First-principles data

CaHfV2O8 in I-4m2; r²SCAN; K/μ: 2.58; longitudinal sound velocity: 6.81 km/s; vt: 3.44 km/s; average elastic wave velocity vm: 3.86 km/s; Debye temperature θD: 495 K; κL,min: 1.4 W/m·K